Calculated properties

rhombohedral TiSc<sub>2</sub>NiO<sub>6</sub> in R3, No. 146 by r2SCAN+U and HSE06 (remark: signs depend on the cell's orientation) => piezoelectric stress coefficient (e11) -0.06 C/m², piezoelectric stress coefficient (e14) 0.16 C/m², piezoelectric stress coefficient (e15) -0.35 C/m², piezoelectric stress coefficient (e22) -0.01 C/m², piezoelectric stress coefficient (e31) -0.56 C/m², piezoelectric stress coefficient (e33) -1.56 C/m²
stannite-type GaZn<sub>2</sub>CuSe<sub>4</sub> by DFT-r2SCAN (remark: signs depend on the cell's orientation) => piezoelectric stress coefficient (e14) 0.00 C/m², piezoelectric stress coefficient (e36) -0.01 C/m²
monoclinic BeCN<sub>2</sub> in Cm, No. 8 by r2SCAN+rVV10 and r2SCAN (remark: signs depend on the cell's orientation) => piezoelectric stress coefficient (e11) -0.22 C/m², piezoelectric stress coefficient (e12) 0.05 C/m², piezoelectric stress coefficient (e13) 0.01 C/m², piezoelectric stress coefficient (e15) -0.03 C/m², piezoelectric stress coefficient (e24) -0.15 C/m², piezoelectric stress coefficient (e26) 0.07 C/m²
monoclinic GeSiON<sub>2</sub> in Cm, No. 8 by DFT-r2SCAN (remark: signs depend on the cell's orientation) => piezoelectric stress coefficient (e11) -0.10 C/m², piezoelectric stress coefficient (e12) 0.13 C/m², piezoelectric stress coefficient (e13) -0.08 C/m², piezoelectric stress coefficient (e15) -0.13 C/m², piezoelectric stress coefficient (e24) -0.21 C/m², piezoelectric stress coefficient (e26) 0.15 C/m²